First-principles data

- adsorbed CrO₂Cl₂ on alpha-cristobalite SiO₂(101), 4.9 single SiOH/nm², coverage 0.61 per nm², intact: HSE06-D3//r2SCAN+rVV10 (remark: the same calculation in r2SCAN+rVV10 missed its lab check) adsorption energy (negative if bound) -0.54 eV